Task: estimate the r2SCAN result for H|Ge1Si1|F at +1.8% strain with 5×10¹² electrons per cm².
Answer: energy-gap Stark shift 2 meV

Q: What does our DFT code (LDA, rigid bands) give for the 2% compressively strained CH3/Si1Ge1/H slab at a sheet electron concentration of 9 × 10^12 cm^-2?
A: The energy-gap Stark shift is -57 meV and the capacitance equivalent thickness is 1.66 nm.

Task: estimate the VASP (PBE, rigid bands) result for CH3|Ge3|H with 5×10¹² holes per cm².
Answer: energy-gap Stark shift -2 meV, Vg 0.612 V and capacitance equivalent thickness 1.79 nm

Q: What does r2SCAN give for CN|Ge3|NC at +0.35% strain with 20×10¹² electrons per cm²?
A: The energy-gap Stark shift is -25 meV.